First-principles data

Compound	Symmetry	Case	Method	Calculated maximum bandgap in the neighbourhood of the Fermi energy [eV]	Calculated E_gap (HOMO-LUMO) [eV]	lab value
BaPbZr₂O₆	No. 38	-	HSE06@PBE	5.134	5.134	-
Mo₂SBr₂	No. 63	-	r²SCAN+D3(BJ)-ATM	1.222	1.222	band gap 1.64 eV (single crystal, direct, freshly cleaved bulk crystal surface, p-type, scanning tunneling spectroscopy)
rutile titanium dioxide	-	-	AM05	1.799	1.799	band gap 3.0 eV (rutile, bulk)
Ta₂O₅ (tantalum pentoxide)	No. 65	Mo_Ta, 1 in 8	r²SCAN	1.476	0.792	undoped Ta2O5 (phase not stated): band gap 3.9 eV
ordered Si₀.₁₂₅Ge₀.₈₇₅	No. 156	B_Ge (site 5 of 7), 1 in 28	r²SCAN	0.357	0.000	-
kieserite-type MgH₂SeO₅	-	Te_Se, 1 in 4	HSE06@PBE	4.806	4.806	-
TaNbO₅	No. 6	Mo_Ta, 1 in 4	PBE	1.563	0.000	-
ordered Hf₀.₇₅Zr₀.₂₅O₂	No. 25	V_O⁰ (site 3 of 6), 24-atom cell	PBEsol	2.467	1.162	-